{"formula": "Sr2RhZn", "sg": "Amm2", "xc": "DFT-r2SCAN", "volume per atom [A^3/atom]": 28.3}
{"formula": "Ag6Br5F", "sg": "P3m1", "xc": "r²SCAN+rVV10", "volume per atom [A^3/atom]": 25.2}
{"formula": "BaCaSn2Zn2", "sg": "P-3m1", "xc": "DFT-r2SCAN", "volume per atom [A^3/atom]": 27.9}
{"formula": "Li4S8UY3", "sg": "R-3m", "xc": "DFT-r2SCAN", "volume per atom [A^3/atom]": 20.7}
{"formula": "Zr2Fe2In", "sg": "Cmmm", "xc": "DFT-r2SCAN", "volume per atom [A^3/atom]": 18.2}
{"formula": "CuGe3Ir4La2", "sg": "P-4m2", "xc": "DFT-r2SCAN", "volume per atom [A^3/atom]": 18.4}
{"formula": "ScCoIrSn", "sg": "F-43m", "xc": "DFT-r2SCAN", "volume per atom [A^3/atom]": 16.1}
{"formula": "SrLaAu10", "sg": "Pmmm", "xc": "DFT-r2SCAN", "volume per atom [A^3/atom]": 21.2}